## W substituting for Co at the coincidence interface of Si-terminated CoSi2(111) with two sheets of graphene, solute coverage of one atom per 1.10 nm², surface unit cells matched 3:7, relative rotation 10.9°, 0.1% and 0.1% strain on graphene
r2SCAN+rVV10 results
remark: the same calculation in r2SCAN missed its lab check; an idealized interface, with no sites tried inside the graphene
Rice-Wang change in work of separation per solute atom, solute on the CoSi2 fracture surface (negative if embrittling): -0.01 eV
solute effect on work of separation, ΔW_sep per unit area, solute on the CoSi2 cleavage surface: 0.00 J/m^2

## a-InGaZnO (In:Ga:Zn = 1:2:1), O atom (bonded to 3 In; 3.01 Å from the defect) at interstitial H (charge +1; as a hydroxyl; nearest metals Zn at 2.4 Å, Ga at 2.4 Å, In at 2.6 Å, In at 2.6 Å and In at 2.7 Å)
LAK on r2SCAN geometries results
remark: such values missed their lab check; a learned potential made the glass
¹⁷O quadrupolar coupling constant C_Q: 4.77 MHz

## indium antimonide-I, silver interstitial (Ag_{i})
r2SCAN+rVV10 with HSE06 band edges + a hydrogenic model with r2SCAN's band mass results
remark: an unsure finite-size correction; a lower state may be missing; spin-orbit coupling matters here, and is left out; less sure for a partly filled d or f shell; this method missed its lab check
donor level (+/0) above E_v: 0.36 eV
donor ionization energy (+/0): 0.00 eV

## Ge-H bond oxidation by H2O2 with NH3 in aqueous solution, GeH2(GeH3)-H cluster model of germanium, extra explicit H2O: 3, etchant: 1 M and preassociated, oxidation: single-step
B3LYP-D4/C-PCM results
remark: this method missed its lab check; B3LYP-D4 and ωB97M-V disagree, so the saddle may be misplaced; ωB97M-V's barriers for Ge and SiGe are far above those from measured etch rates
G(top) − G(bottom) at 25 °C for the two points that set the ωB97M-V barrier: 121.9 kJ mol⁻¹

## Al(CH3)BrCl on aluminum-terminated D0₂₃-structured ZrAl3(110)
RPBE//rev-vdW-DF2 results
remark: the same calculation in rev-vdW-DF2 missed its lab check on binding energies
ΔG of adsorption at 200 °C and a pressure of 10 Pa, harmonic adsorbate model: 0.19 eV
ΔG of adsorption at 300 °C and a pressure of 10 Pa, harmonic adsorbate model: 0.46 eV
ΔG of adsorption at 400 °C and a pressure of 10 Pa, harmonic adsorbate model: 0.72 eV

## gaseous ZnCl2(NMe3), name: dichloro(trimethylamine)zinc
G0W0@ωB97X-D3(BJ)//ωB97X-D3(BJ) results
ionization energy of occupied level 1, counted from the highest, degenerate levels grouped: 10.5 eV

## H interstitial in the interfacial region of Al2O3 on In-terminated (001) InP, 0.3 Å into the InP from interface 2, the lower cation-terminated (001) face of InP against Al2O3, bonded to 1 O at charge +1, bonded to 1 O at charge -1, Fermi level at the VBM of InP, against H2 molecules
DFT-HSE06 results
remark: one site in one model; includes a wider rearrangement of the stack; not checked against measurements
ΔH_f (q = +1): -1.52 eV

## restructured model of amorphous Si3N4 containing NH2 and NH, one impact of a neutral 5 eV H atom, incident along the normal, aimed at a point 0.1 Å from the highest Si atom, on a line that passes 0.60 Å from H 0.7 Å above the top and 0.66 Å from N at the top, slab at 0 K
PBEsol on r2SCAN geometries results
remark: not checked against measurements; a longer run might end differently; one trajectory, not a mean; a learned potential made the glass; too near zero to tell its sign
net reaction energy of the H impact, relaxed slab with H and all ejecta at rest, against the untouched slab and free projectile: 0.01 eV

## a-InGaZnO (In:Ga:Zn = 10:1:1), O atom (of those within 4 Å) whose 1s level changes most at an O vacancy (charge +2)
LAK on r2SCAN geometries results
remark: such values missed their lab check; a learned potential made the glass; some sites aren't minima in HSE06; some sites include a lasting rearrangement of the glass
33-site mean of the magnitude of C_Q = eQV_zz/h for O-17: 3.09 MHz
¹⁷O C_Q magnitude (min of 33 sites): 0.41 MHz
unsigned ¹⁷O QCC (C_Q), max. over 33 sites: 5.95 MHz
variability (1 SD) in the magnitude of the ¹⁷O QCC (C_Q) across 33 sites: 1.31 MHz
site-averaged ¹⁷O quadrupolar coupling magnitude abs(C_Q) over 3 sites bonded to 2 In, 1 Ga and 1 Zn: 3.04 MHz
mean magnitude of the nuclear quadrupole coupling constant C_Q of ¹⁷O over the 6 sites bonded to 3 In: 4.10 MHz

## Cr at the Mo(110)/bcc Ta(110) coincidence interface, 1 solute per 0.63 nm², 9:8 surface unit cell match, twist angle 19.5°, Ta strain 1.1% and 1.1%
RPBE results
remark: the same calculation in r2SCAN missed its lab check; an idealized interface, with no sites tried inside the Ta; an atom of the conductor has entered the other material
Rice-Wang embrittlement energy per solute atom, signed negative for embrittlers and positive for cohesion enhancers, solute ending up on the Ta fracture surface: -0.28 eV

## O out-diffusion at the stepped Rh(211) surface, weakest-bound of 7 O adatoms per supercell (9.9 atoms/nm²), from its preferred site 2.15 to 4.3 Å below the surface to its preferred subsurface site in the top 2.15 Å, others still adsorbed
r2SCAN+rVV10 on rescaled rev-vdW-DF2 geometries results
remark: not checked against measurements; the slab may have a lower magnetic state; a whole plane shifted sideways, so it may depend on the slab's size; a lower route may have been missed; not the effective barrier, as the route passes a lower minimum that would trap the atom
saddle-point energy relative to the initial site, ZPE not included: 1.34 eV

## a-InGaZnO (In:Ga:Zn = 2:1:1), O atom (bonded to 1 In and 2 Ga; 2.87 Å from the defect) at an O vacancy with one H 2.1 Å away (charge -1; as H on metal; the missing O was bonded to 2 Ga and 1 Zn; the metals nearest to the vacant site are Ga at 1.6 Å, Zn at 1.9 Å, Ga at 1.9 Å, Ga at 2.7 Å and Zn at 3.4 Å)
LAK on r2SCAN geometries results
remark: such values missed their lab check; a learned potential made the glass; it may ionize in a larger cell; metals trap two of the electrons, and in HSE06 such forms are almost never as stable as charge +1
¹⁷O quadrupolar coupling constant C_Q: 4.51 MHz

## wurtzite aluminum nitride in No. 186, carbon at the aluminum position (CAl), spin magnetic moments of 0 and 1 μB in charge states +1 and 0, respectively
DD-r2SCAN results
remark: such values missed their lab check
vertical absorption energy for exciting an electron from the defect at charge 0 to the conduction band: 3.81 eV
vertical emission energy for radiative hole capture at charge state 0: 2.84 eV

## amorphous In-Zn-O with In:Zn = 1:1, O atom (bonded to 1 In and 3 Zn; 3.87 Å from the defect) at an O vacancy holding one H (charge -1; as H on metal; the missing O was bonded to 1 In and 3 Zn; nearest metals Zn at 2.2 Å, Zn at 2.2 Å, Zn at 2.2 Å, In at 2.3 Å and Zn at 2.7 Å)
DFT-r2SCAN results
remark: not checked against measurements; a learned potential made the glass; it may ionize in a larger cell; metals trap two of the electrons, and in HSE06 such forms are almost never as stable as charge +1; without the cell's charged background, about 0.2 eV higher per unit of positive charge; with the core hole its sign may differ
O 1s binding energy shift without final-state effects, relative to the O average in the defect-free film: 0.04 eV
O 1s binding energy shift in the initial-state approximation, relative to the same atom without the defect: 0.24 eV

## addition WOF4(g) + HF(g) → W(OH)F5(g)
transition-state theory with Eckart tunneling on CCSD(T)//ωB97X-D3(BJ) (ωB97X-V for some structures) results
remark: not checked against measurements; may be far slower at low pressure; its basis overbinds saddles with such heavy atoms, so the barrier is probably too low
log10 of the high-pressure-limit rate constant (cm³ molecule⁻¹ s⁻¹) at 100 °C: -23.7
log10 of the high-pressure-limit rate constant (cm³ molecule⁻¹ s⁻¹) at 200 °C: -21.5
log10 of the high-pressure-limit rate constant (cm³ molecule⁻¹ s⁻¹) at 300 °C: -20.0
log10 of the high-pressure-limit rate constant (cm³ molecule⁻¹ s⁻¹) at 400 °C: -19.0

## α-quartz SiO2(0001) with 9.7 geminal silanols per nm², after adding 2.8 HF per nm², one impact of a neutral 25 eV Ar atom, incident along the normal, aimed at a point 0.1 Å from the highest Si atom, on a line that passes 1.57 Å from H 1.6 Å above the top and 1.78 Å from O 1.6 Å above the top, slab at 0 K, at the moment of the greatest force on the projectile
r2SCAN+rVV10 on r2SCAN geometries results
remark: not checked against measurements; one trajectory, not a mean
E_pot relative to the resting slab plus the isolated projectile: 9.30 eV

## a-InGaZnO (In:Ga:Zn = 1:4:1), Ga atom (bonded to 5 O; 2.40 Å from the defect) at interstitial H (charge +1; as a hydroxyl; nearest metals Ga at 2.4 Å, Ga at 2.4 Å, Ga at 2.7 Å, In at 3.1 Å and Ga at 3.1 Å)
DFT-r2SCAN results
remark: such values missed their lab check; a learned potential made the glass
⁷¹Ga QCC (C_Q): 13.1 MHz
quadrupole asymmetry parameter η: 0.14

## the reaction MoCp(CO)2(NO)* → Mo(CO)2(NO)* + (Cp)* on Mo(110) precovered with 11.4 O per nm², 1.75 nm² cell
optB88-vdW//rev-vdW-DF2 results
remark: the same calculation in rev-vdW-DF2 missed its lab check on clean surfaces' barriers; the layer has a lower arrangement that the search missed; the layer rearranges into a higher form than its reference, and a lower one may exist
transition-state energy relative to the gas-phase reactant: 0.24 eV

## c-boron nitride, beryllium at the boron position paired with carbon at the nitrogen position (BeB–CN), minimum-energy configuration at every charge state
DFT-HSE06 results
remark: the pair may not be bound; not checked against measurements
isotropic elastic dipole in charge state -2 with the Fermi level at the VBM (positive for lattice expansion): 13.5 eV

## a-HfO2 (6.7 F/nm²), Cl atom (bonded to Ta, and to Hf of the surface; one of 2 alike) of intact adsorbed TaCl5, adsorbate coverage of 0.84 per nm²
r2SCAN ΔSCF on r2SCAN+rVV10 geometries results
remark: its lab check passed, but had no case like this; one small patch, and a learned potential made the glass; the surface is metastable, as it has a lower form
Cl 2p3/2 core ionization energy (relative to the vacuum level of the surface with no adsorbate, calibrated using one experimental peak): 205.33 eV

## transition state in the aqueous cleavage of the Si-H bond of Si(OSiH3)2(SiH3)-H (a cluster model of silicon's native oxide) by acid hydrolysis with H3O⁺, 3 further explicit waters, etchant at 1 mol/L, direct path with no adduct; at this point: Si-O forms, Si-H breaks and 3 H transfers
ωB97M-V/SMD//B3LYP-D4 results
bond order (Wiberg) of the Si–H linkage to the departing fragment: 0.38
IAO-derived charge of the silicon center: 1.36 e
charge of the departing H atom in the intrinsic atomic orbital basis: -0.25 e
Wiberg bond index (WBI) for the incipient Si–O bond: 0.39

## cubic Y2O3 in Ia-3, Si on Y's site next to Si on Y's site, charge +2, C1 symmetry, local vibrational mode: the 5th highest of 8
DFT-r2SCAN results
remark: its lab check passed, but had no case like this
harmonic vibrational frequency: 763 cm-1
harmonic vibrational frequency ω after ²⁸Si-to-³⁰Si isotopic substitution of the defect's two Si atoms: 752 cm-1
ω_harm (¹⁶O→¹⁸O, one O at 1.69 Å from defect Si): 748 cm-1

## MgO in Fm-3m, Co on Mg's site, net spin 0 μB at charge +1 and 1 μB at charge 0, in a metastable form at charge 0
HISS results
remark: the spin is unsure; a lower electronic state was found; a real capture probably passes through an excited state; such barriers missed their lab check, and real ones can be far lower
non-radiative electron-capture barrier by Marcus theory, starting from charge state +1: 1.60 eV
classical barrier to hole trapping by the defect in charge state 0, from configuration-coordinate curves: 0.21 eV
Marcus activation energy for hole capture by the defect in charge state 0: 0.14 eV

## amorphous In-Zn-O with In:Zn = 1:2, O atom (neighbours Zn at 1.89 Å (which has 3 O), Zn at 1.96 Å (4 O), Zn at 2.00 Å (4 O), Zn at 2.05 Å (4 O); 3.11 Å from the defect) at an O vacancy (charge 0; the missing O was bonded to 2 In and 2 Zn; nearest metals In at 1.5 Å, Zn at 1.9 Å, Zn at 2.4 Å, In at 2.5 Å and Zn at 2.9 Å)
LAK with a full core hole on r2SCAN geometries results
remark: such values missed their lab check; a learned potential made the glass; includes a lasting rearrangement of the glass
O K-edge absorption onset shift relative to the same atom without the defect: -0.36 eV
change in oxygen K-edge X-ray absorption centroid energy from that of the same atom without the defect: 0.01 eV